DFT (PBEsol) gives TiTaW2Mo4 in P4/mmm a wavenumber of the lowest-lying optical phonon at the Brillouin zone centre (negative if imaginary) of 118.6 1/cm, a basal-plane resistivity due to electron-phonon scattering at 300 K of 4.844 uOhm cm, a ρ_c (phonon-limited, 300 K) of 4.823 uOhm cm, an electron-phonon coupling strength λ of 0.243 and an average distance an electron travels between collisions at 300 K of 16.59 nm. MACE-MPA-0+D3(BJ) (machine-learned potential) gives InKO2 in No. 33 a wavenumber of the lowest-lying optical phonon at the Brillouin zone centre (negative if imaginary) of 73.58 1/cm. rigid-ion Morse (force field) gives ZnSr2O3 in No. 71 a wavenumber of the lowest-lying optical phonon at the Brillouin zone centre (negative if imaginary) of 74.78 1/cm. BEEF-vdW gives 2H-SnS2 a wavenumber of the lowest-lying optical phonon at the Brillouin zone centre (negative if imaginary) of 189.3 1/cm.